With r²SCAN+U, we obtain for PbCo2(HPO3)3 in Cm a shear modulus of 33.3 GPa, a modulus of elasticity of 87.7 GPa, a negative ratio of transverse to axial strain of 0.31, a ρ_calc of 4.50 g/cm³, a B of 69.0 GPa and a Ranganathan–Ostoja-Starzewski anisotropy index of 2.3.
With r²SCAN+rVV10, we obtain for potassium dichloroargentate in P21/c a cell volume per atom of 25.6 Å³/atom.
Calculations on NbTe3O9 in Cc with r²SCAN yield an average net Bader charge per Nb atom of 2.88 e, an average net Bader charge per Te atom of 2.56 e and an average net Bader charge per O atom of -1.17 e.
Calculations on Sc3Cu3Zn8 in Immm with r²SCAN yield an E_form of -0.28 eV per atom.
With r²SCAN, we obtain for potassium plumbate in Cmc21 a hole effective mass along the c axis of 4.5 m_e and an effective mass of holes in the b direction of 39 m_e.
With r²SCAN+rVV10, we obtain for Cs2Sc2US6 in C2/m a depth of the opposite-spin VBM below the overall VBM of 1.38 eV and an energy of the other spin channel's band edge above the conduction band minimum of 0.49 eV.
With r²SCAN+U+rVV10, we obtain for LiTlMnCl4 in P21/m an E(VB) − E(VB−1) in the spin channel of the valence-band maximum of 0.15 eV.
Calculations on Fr2HgPoS in P21/m with r²SCAN+rVV10 yield a cell volume per atom of 44.9 Å³/atom.